DFT (PBEsol) run on rhombohedral In2GaAlO6 (R3) finished: directional harmonic mean hole mass ⟨1/m_h*⟩⁻¹ = 1.874 m₀
RPBE run on orthorhombic Co3O2F4 (Pmn21) (remark: not the ground state) finished: total magnetic moment per atom = 0.78 Bohr magnetons per atom